First-principles data

mBEEF predicts that LiOsF6 [R-3] has a largest spin moment on one atom of 2.261 μB. HSE06 hybrid DFT gives hexagonal Pt6FeV2(10-10) surface [P-62m] (6.4 Å film) (remark: not the ground state) a magnetic moment of 0.96 μB/atom. GGA-PBEsol predicts that the (100) surface of Tl5BiTe4 [C2/m] (9.6 Å film) has an electron affinity of 3.40 eV. HSE12 predicts that monoclinic Zn6Cu2Mn(010) surface [C2/m] (3.8 Å film) (remark: not the ground state; doubtful) has a spin polarisation near the Fermi level of -8.92 %. PBEsol+DMFT predicts that orthorhombic IrFe2(001) surface [Cmcm] (10.1 Å film) (remark: not the ground state) has a largest lasting moment of a d shell in the paramagnet of 1.859 μB, a largest instantaneous moment of a d shell of 2.450 μB and a mass enhancement of the quasiparticles of 2.756. SOGGA gives Mo substituting for Zr in SrZrO3 [Pnma] (12.5% Mo) a net spin moment of the cell of 2.001 μB and a largest spin moment on one atom of 1.451 μB. MACE-MPA-0 (machine-learned potential) gives orthorhombic BiSb5Te8 [Immm] a formation energy of -0.14 eV/atom. LAK gives a substitutional Ga impurity at the In site in cubic SnInCu [F-43m] (25% Ga) (remark: doubtful) a density of states within about 0.4 eV of the Fermi level of 0.327 states/eV per atom. SevenNet-0 (machine-learned potential) predicts that La2Cd3Ga2 [C2/m] has a shear modulus (Hill average) of 12.92 GPa, a Young's modulus (Hill average) of 35.92 GPa, a highest zone-centre vibration of the computed cell of 124.4 cm⁻¹, a Poisson's ratio (Hill average) of 0.390, a longitudinal speed of sound in a polycrystal of 3.163 km/s and a transverse speed of sound in a polycrystal of 1.343 km/s. MACE-MPA-0 (machine-learned potential) predicts that tetragonal AgZnRh4Sc2B [I4mm] has a transverse speed of sound in a polycrystal of 2.263 km/s and an elastic Debye temperature of 308.6 K. r2SCAN meta-GGA gives tetragonal AlPdCaSi2(100) surface [I-4m2] (4.1 Å film) a density of states within about 0.2 eV of the Fermi level of 0.232 states/eV per atom. MS-PBEl gives rhombohedral CuCo2Sc4 [R-3m] a calculated band gap of 0.00 eV. HISS predicts that monoclinic GaIn2AlMg10Ca2 [C2] has a volume of 23.7 Å³/atom. GGA-PBEsol predicts that cubic AlCuIrTi(110) surface [F-43m] (4.3 Å film) has a calculated band gap of 0.00 eV. LAK predicts that neutral Zn on the Cd site in tetragonal Zn2CdMgO4 [I-42m] (32-atom cell, from the pure elements) (remark: doubtful: it includes the strain energy of another functional's geometry) has a formation energy of -1.00 eV. PBEsol+D3(BJ) predicts that tetragonal La2AsSb(110) surface [P4/mmm] (18.9 Å film) (remark: doubtful: it includes the strain energy of another functional's geometry) has a surface energy of 0.89 J/m2. GGA-PBEsol gives Pt substituting for Ni (site 1 of 3) in Ni3Bi2Se2 [C2/m] (1 in 12) a density of states within about 0.4 eV of the Fermi level of 0.391 states/eV per atom. HSE06 hybrid DFT gives orthorhombic Cu5Ag(010) surface [Cmmm] (5.5 Å film) a work function of 4.39 eV. HSE03 gives Nb substituting for V (site 1 of 4) in V2O3F3 [P1] (1 in 12) a calculated gap between filled and empty levels of 2.752 eV, a net spin moment of the cell of 6 μB and a largest spin moment on one atom of 0.793 μB. BEEF-vdW gives YZnGa [P63mc] a density of states within about 0.4 eV of the Fermi level of 0.261 states/eV per atom. HSEsol gives monoclinic Pd5Te(010) surface [C2/m] (4.0 Å film) a work function of 4.77 eV. GGA-PBEsol predicts that trigonal CoFe2(10-10) surface [P-3m1] (10.3 Å film) has a work function of 4.38 eV. GGA-PBEsol predicts that a neutral Ge vacancy (site 1 of 11) in Sn4Ge11Si [P3m1] (48-atom cell) has a density of states within about 0.4 eV of the Fermi level of 0.189 states/eV per atom. SevenNet-0 (machine-learned potential) gives triclinic CoMg7Ge6O21 [P-1] (close pair) an interaction energy of the pair (negative for attraction) of 0.629 eV.